First-principles data

Calculations on Sb₂O₅C [Cm, No. 8] with r2SCAN+rVV10 and r2SCAN yield an elastic stiffness C46 of 12.0 GPa.
Calculations on Hg₂MgTe₃ [Cmc2₁, No. 36] with r2SCAN+rVV10 and r2SCAN yield an elastic stiffness C11 of 57.5 GPa, an elastic stiffness C12 of 35.3 GPa, an elastic stiffness C13 of 28.0 GPa, an elastic stiffness C22 of 58.0 GPa, an elastic stiffness C23 of 28.6 GPa and an elastic stiffness C33 of 71.6 GPa.
Calculations on LiP₅ [Pna2₁, No. 33] with r²SCAN yield an elastic stiffness C44 of 16.8 GPa, an elastic stiffness C55 of 37.4 GPa and an elastic stiffness C66 of 14.4 GPa.
With r²SCAN, we obtain for CuBSeS [I212121] an elastic stiffness C44 of 79.1 GPa, an elastic stiffness C55 of 71.8 GPa and an elastic stiffness C66 of 82.3 GPa.
With r2SCAN+rVV10 and r2SCAN, we obtain for MgCaBaSbAs [Cmc2₁, No. 36] an elastic stiffness C11 of 87.2 GPa, an elastic stiffness C12 of 35.3 GPa, an elastic stiffness C13 of 16.4 GPa, an elastic stiffness C22 of 78.6 GPa, an elastic stiffness C23 of 16.5 GPa and an elastic stiffness C33 of 79.5 GPa.
Calculations on AgMg2InS4 [Cm] with r²SCAN yield an elastic stiffness C46 of 0.0 GPa.
Calculations on BiIn3S4 [Cc] with r2SCAN+rVV10 and r2SCAN yield an elastic stiffness C44 of 11.4 GPa, an elastic stiffness C55 of 17.8 GPa, an elastic stiffness C66 of 18.1 GPa, an elastic stiffness C15 of 0.8 GPa, an elastic stiffness C25 of -5.5 GPa and an elastic stiffness C35 of -8.2 GPa.
Calculations on C₃H₅NO₂SZn [P2₁2₁2₁, No. 19] with r2SCAN+rVV10 and r2SCAN yield an elastic stiffness C44 of 10.4 GPa, an elastic stiffness C55 of 23.0 GPa and an elastic stiffness C66 of 17.7 GPa.
Calculations on Ga₂TeSe₂ [I4₁md, No. 109] with r2SCAN+rVV10 and r2SCAN yield an elastic stiffness C11 of 63.5 GPa, an elastic stiffness C12 of 14.2 GPa, an elastic stiffness C13 of 12.9 GPa, an elastic stiffness C33 of 48.2 GPa, an elastic stiffness C44 of 21.5 GPa and an elastic stiffness C66 of 13.3 GPa.
With r2SCAN+rVV10 and r2SCAN, we obtain for CdMgTe₂ [I4̄2d, No. 122] an elastic stiffness C11 of 50.8 GPa, an elastic stiffness C12 of 35.3 GPa, an elastic stiffness C13 of 35.4 GPa, an elastic stiffness C33 of 51.4 GPa, an elastic stiffness C44 of 18.9 GPa and an elastic stiffness C66 of 18.8 GPa.
Calculations on β-AlCuCl₄ with r2SCAN+rVV10 and r2SCAN yield an elastic stiffness C44 of 8.8 GPa, an elastic stiffness C55 of 7.3 GPa and an elastic stiffness C66 of 10.0 GPa.
Calculations on LiGaS2 [Pna21] with r²SCAN yield an elastic stiffness C11 of 84.1 GPa, an elastic stiffness C12 of 37.5 GPa, an elastic stiffness C13 of 25.1 GPa, an elastic stiffness C22 of 70.3 GPa, an elastic stiffness C23 of 27.8 GPa and an elastic stiffness C33 of 92.2 GPa.
Calculations on SiO₂ [C222₁, No. 20] with r²SCAN yield an elastic stiffness C11 of 65.4 GPa, an elastic stiffness C12 of -7.2 GPa, an elastic stiffness C13 of -28.2 GPa, an elastic stiffness C22 of 79.3 GPa, an elastic stiffness C23 of 27.1 GPa and an elastic stiffness C33 of 68.8 GPa.
With r2SCAN+U+rVV10 and HSE06, we obtain for MoMnTeO₆ [P2₁2₁2, No. 18] an elastic stiffness C44 of 17.7 GPa, an elastic stiffness C55 of 24.0 GPa and an elastic stiffness C66 of 48.1 GPa.
Calculations on 4H-PbI2 [P63mc] with r2SCAN+rVV10 and r2SCAN yield an elastic stiffness C11 of 26.1 GPa, an elastic stiffness C12 of 10.7 GPa, an elastic stiffness C13 of 9.3 GPa, an elastic stiffness C33 of 19.3 GPa and an elastic stiffness C44 of 6.3 GPa.
With r²SCAN, we obtain for BeCd₃S₄ [I4̄2m, No. 121] an elastic stiffness C11 of 90.0 GPa, an elastic stiffness C12 of 58.0 GPa, an elastic stiffness C13 of 58.3 GPa, an elastic stiffness C33 of 86.1 GPa, an elastic stiffness C44 of 33.6 GPa and an elastic stiffness C66 of 34.4 GPa.
With r²SCAN, we obtain for CdCu₂SiSe₃S [Cm, No. 8] an elastic stiffness C11 of 115 GPa, an elastic stiffness C12 of 40.8 GPa, an elastic stiffness C13 of 58.9 GPa, an elastic stiffness C22 of 121 GPa, an elastic stiffness C23 of 57.8 GPa and an elastic stiffness C33 of 86.8 GPa.
With r2SCAN+rVV10 and r2SCAN, we obtain for VAg₃Se₂S₂ [Cmm2, No. 35] an elastic stiffness C11 of 33.9 GPa, an elastic stiffness C12 of 26.5 GPa, an elastic stiffness C13 of 12.6 GPa, an elastic stiffness C22 of 41.1 GPa, an elastic stiffness C23 of 15.1 GPa and an elastic stiffness C33 of 48.7 GPa.
Calculations on Li₂SeO₄·H₂O [P2₁, No. 4] with r²SCAN yield an elastic stiffness C11 of 48.3 GPa, an elastic stiffness C12 of 12.5 GPa, an elastic stiffness C13 of 17.1 GPa, an elastic stiffness C22 of 49.1 GPa, an elastic stiffness C23 of 14.7 GPa and an elastic stiffness C33 of 51.4 GPa.
With r²SCAN, we obtain for GaMg₂SbO₆ [R3, No. 146] an elastic stiffness C11 of 330 GPa, an elastic stiffness C12 of 130 GPa, an elastic stiffness C13 of 107 GPa, an elastic stiffness C33 of 313 GPa, an elastic stiffness C44 of 92.0 GPa and an elastic stiffness C14 of 14.0 GPa.
Calculations on Y₃GeO₇ [C222₁, No. 20] with r2SCAN and HSE06 yield an elastic stiffness C11 of 246 GPa, an elastic stiffness C12 of 87.1 GPa, an elastic stiffness C13 of 121 GPa, an elastic stiffness C22 of 259 GPa, an elastic stiffness C23 of 127 GPa and an elastic stiffness C33 of 284 GPa.
Calculations on stannite ZnCu₂SiS₄ with r²SCAN yield an elastic stiffness C11 of 122 GPa, an elastic stiffness C12 of 73.7 GPa, an elastic stiffness C13 of 71.8 GPa, an elastic stiffness C33 of 119 GPa, an elastic stiffness C44 of 52.4 GPa and an elastic stiffness C66 of 52.2 GPa.
Calculations on C2H6N4O4PRb [Fdd2] with r2SCAN+rVV10 and r2SCAN yield an elastic stiffness C11 of 47.0 GPa, an elastic stiffness C12 of 22.0 GPa, an elastic stiffness C13 of 24.6 GPa, an elastic stiffness C22 of 65.9 GPa, an elastic stiffness C23 of 17.8 GPa and an elastic stiffness C33 of 39.7 GPa.
Calculations on PtAg₃F₇ [Cm, No. 8] with r²SCAN yield an elastic stiffness C46 of -3.6 GPa.